DFT results

| Compound | Space group | Theory | Bulk modulus K [GPa] |
|---|---|---|---|
| BaSrAuGe2Si | Fmmm | r2SCAN | 59 |